First-principles data

We ran HSE06 on a 2D form of ZrAsBr (remark: doubtful) and found that its electron affinity χ is 4.18 eV.